DFT results

r2SCAN+rVV10 run on Na₃AlP₂ (Ibam) finished: maximum stress-optic coefficient = 18.73 per TPa, maximum acousto-optical figure of merit n⁶p²/(ρv³) for longitudinal sound waves = 5.38 10⁻¹⁵ s³/kg, maximum Brillouin figure of merit n⁷p²/(ρv) = 159 10⁻⁹ m² s/kg